First-principles data

When NiZnSn<sub>2</sub>O<sub>6</sub> (R3, #146) is calculated with AM05, the maximum local spin moment is 1.554 μ_B.
When phase III KNO<sub>3</sub> is calculated with GGA-PBEsol, the calculated minimum direct band gap is 3.030 eV.
We ran r²SCAN on Ga<sub>2</sub>Al<sub>3</sub>O<sub>8</sub> (C2/m, #12) (-2% isotropic strain within the (010) plane) and found that its average volume per atom is 9.5 Å³/atom.
When Fe<sub>4</sub>ZnGa<sub>3</sub>Al<sub>4</sub> (Imm2, #44) is calculated with GGA-PBEsol, the mass per unit volume is 6.720 g/cc, the average nearest-neighbor distance ⟨d<sub>NN</sub>⟩ is 2.451 Å, the lattice parameter along the a axis is 4.218 Å, the lattice constant b is 8.421 Å, the c-axis lattice parameter is 8.431 Å and the average distance between Ga and its 14 nearest neighbours is 2.715 Å.
When K<sub>4</sub>Na<sub>2</sub>AsBi (P-6m2, #187) is calculated with r²SCAN, the formation enthalpy is -0.51 eV atom⁻¹.
When LaNiCu2 (R3m) is calculated with BLYP, the formation enthalpy is -0.32 eV atom⁻¹.
We ran HSE06+BSE on SnSiO<sub>4</sub> (Cmmm, #65) and found that its n at 589 nm including e–h interaction is 1.950.
When Ta2WMo (P4mm) is calculated with PET-MAD-S 1.6 (machine-learned potential) (remark: without LO-TO splitting), the highest Γ-point phonon frequency is 215 cm⁻¹.
We ran HSE06 on AgCu<sub>2</sub>PS<sub>4</sub> (I-42m, #121) and found that its calculated minimum direct band gap is 2.631 eV.
We ran LDA on ScTa<sub>3</sub>Zr<sub>2</sub> (P-62m, #189) (remark: doubtful: it includes the strain energy of another functional's geometry) and found that its formation enthalpy is 0.26 eV atom⁻¹.
When HfTi<sub>3</sub>Ga<sub>2</sub> (P-3m1, #164) is calculated with r²SCAN-L, the calculated bandgap energy is 0.00 eV.
We ran HSE06 on PbAgBi (P6<sub>3</sub>mc, #186) and found that its B<sub>0</sub> is 46 GPa.
We ran PBEsol+DMFT on ZnCo<sub>3</sub>Al<sub>2</sub> (P4/mmm, #123) and found that its long-time d-shell moment in the paramagnet (maximum over sites) is 0.133 μ_B, its largest instantaneous d-shell moment m<sub>inst</sub> is 1.332 μ_B and its m*/m<sub>band</sub> is 1.437.
We ran r²SCAN on CaZn<sub>2</sub>Si<sub>2</sub> (I4/mmm, #139) and found that its DOS near E<sub>F</sub> (about ±0.4 eV) is 0.185 states/eV per atom.
When wolframite-type ScNbO4 (P2/c) is calculated with r²SCAN, the average volume per atom is 11.6 Å³/atom.
When Hf<sub>2</sub>Mn<sub>3</sub>Fe (R-3m, #166) (uniaxial ε_[0001] = +2%, ε<sub>⊥</sub> = 0) is calculated with r²SCAN, the DOS near E<sub>F</sub> (about ±0.2 eV) is 0.723 states/eV per atom, the spin polarisation near the Fermi level is 50.75 % and the maximum local spin moment is 2.027 μ_B.